AlHF* → AlF* + H* on Mo(110) by harmonic transition-state theory on optB88-vdW//rev-vdW-DF2 (remark: the same calculation in rev-vdW-DF2 missed its lab check on barriers) => 300 °C reverse rate constant per site at unit coverages, log10(k/s⁻¹) 10.5